* copper aluminum disulfide [P-4m2, tetragonal]: sX-LDA calculated minimum direct band gap 2.737 eV [experimental value: CuAlS2 (I-42d): band gap = 3.45 eV]
* TaNiCuZn [F-43m]: PET-OMat-S (machine-learned potential) lowest ω_opt(Γ) (< 0 if imaginary) 152.6 cm^-1
* CsPSSe2 [Immm, orthorhombic], uniaxial strain ∥ [100]: -0.8%: r²SCAN+SOC strain-induced change in total energy 0.184 meV per atom, σ_uniaxial (tensile > 0) -0.222 GPa
* MgAuPtAl [F-43m]: HSEsol density of states within about 0.2 eV of the Fermi energy 0.237 states/eV per atom, average Fermi velocity 13.72 10⁵ m/s
* InTa7 [Fm-3m, cubic]: r2SCAN calculated density 15.42 g/cm3, mean distance to the closest neighbouring atom 2.974 Å, unit-cell edge length a 8.410 Å, average distance from the Ta site to its 12 nearest neighbors 2.974 Å
* Ti2VSn [Ama2]: HSE06 calculated energy band gap 0.00 eV
* Ge4S6SeTe [R3m, rhombohedral]: PBEsol (remark: without LO-TO splitting) maximum zone-center phonon frequency (no LO-TO splitting) 319 cm^-1
* MnP-type palladium monosilicide, biaxial ε∥ = -1%, (001) plane: PET-OMAD-S (machine-learned potential) (remark: without LO-TO splitting) maximum zone-center phonon frequency (no LO-TO splitting) 384 cm^-1
* Zr4CO3 [P2/m, monoclinic]: r2SCAN electron-phonon coupling constant λ 0.462, electronic mean free path at T = 300 K 5.005 nm
* Al4Mn3Fe [P4/mmm, tetragonal]: PBEsol (remark: doubtful: it relaxed to a cell whose proportions differ from the given one's by over 8%) lowest ω_opt(Γ) (< 0 if imaginary) 128.5 cm^-1
* In5PdZr [P4/mmm, tetragonal]: LDA cell volume per atom 21.0 A^3/atom
* V3Ag [Pm-3n]: HSE06 net magnetic moment μ 0.64 Bohr magnetons per atom
* RbZn2BO3Cl2 [R32], at 1.5 GPa: PBEsol cell volume per atom 20.2 A^3/atom
* K4Pt2Se3S [C2]: HSE06 (remark: doubtful: it includes the strain energy of another functional's geometry) ΔE_mix vs. Immm K2PtSe2 and Immm K2PtS2 4.507 meV per atom
* V2HfO4 [I41/amd, tetragonal]: PBEsol unit-cell edge length a 6.558 Å, unit-cell parameter c 6.478 Å, calculated density 8.209 g/cm3, mean distance to the closest neighbouring atom 2.079 Å
* rh-indium oxide, biaxial ε∥ = +1.5%, (11-20) plane: HSE06 calculated energy band gap 2.59 eV [experimental value: unstrained In2O3 (corundum type, R-3c): band gap = 3.0 eV (approximate)]
* PtNb2Ta2 [Cm, monoclinic], uniaxial strain ∥ [010]: +2.4%: HSE06 cell volume per atom 17.4 A^3/atom
* TiMo3Se2Te6 [P3m1]: optB88-vdW (remark: doubtful: it includes the strain energy of another functional's geometry) formation energy -0.43 eV per atom
* PtTa [Cmcm, orthorhombic], biaxial ε∥ = +3%, (010) plane: r2SCAN lowest ω_opt(Γ) (< 0 if imaginary) 74.59 cm^-1
* InRh4NbMg2 [P4/mmm, tetragonal]: r2SCAN (remark: doubtful: the average over energy may be far from the value at the Fermi level itself, and can even change the other way) density of states within about 0.2 eV of the Fermi energy 0.261 states/eV per atom
* AlGaScN3 [Imm2, orthorhombic]: LAK calculated minimum direct band gap 2.748 eV
* Cd4BeMgSe2Te4 [C2, monoclinic], uniaxial strain ∥ [010]: -1%: r2SCAN cell volume per atom 30.2 A^3/atom
* SnAlRu2 [P4/mmm, tetragonal]: PET-OMAD-S (machine-learned potential) cell volume per atom 14.7 A^3/atom
* Cu3Ti2Ca [P4/mmm, tetragonal]: LDA calculated energy band gap 0.00 eV
* SnZrO4 [Cmmm, orthorhombic]: HSE06 calculated energy band gap 3.88 eV
* Co3GaAl2 [P4/mmm]: PBEsol (remark: without LO-TO splitting) maximum zone-center phonon frequency (no LO-TO splitting) 400 cm^-1
* IrPbRbH6 [P3m1, trigonal]: PET-OMAD-S (machine-learned potential) C44 28.27 GPa, polycrystalline Poisson's ratio ν (Hill average) 0.191, isotropic aggregate VP 2.886 km s⁻¹, polycrystalline transverse sound velocity 1.784 km s⁻¹, elastic-constant Debye temperature TD 239.5 K
* Cd4MgS2Se3 [R3m, rhombohedral]: AM05 calculated energy band gap 0.80 eV
* InAg3 [P63/mmc, hexagonal]: PBEsol intrinsic resistivity at 300 K 5.8 μΩ·cm
* Sn2TeSe2S4 [C2]: HSE06+D3(BJ) electron effective mass m* 0.43 mₑ
* InLiNa2I4 [I4/mmm, tetragonal]: WC lowest ω_opt(Γ) (< 0 if imaginary) -90.75 cm^-1
* YCdRbBr5Cl [P1, triclinic]: PBEsol cell volume per atom 36.1 A^3/atom